* rutile-type zirconia, neutral V_Zr, 24-atom cell: r²SCAN+rVV10 total spin moment per cell 4 μB, largest local magnetic moment (spin contribution) 1.058 μB
* monoclinic HfSnS₄ [No. 12], 2D sheet, 1 layer: DFT (LDA) ionisation energy 6.7 eV
* orthorhombic Ti₂NbMoAl₁₂ [No. 47]: DFT-PBEsol density of states within about 0.4 eV of the Fermi energy 0.304 states/eV per atom
* tetragonal MgCdO₂ [No. 115]: PBE+D3(BJ) volume per atom 14 A^3/atom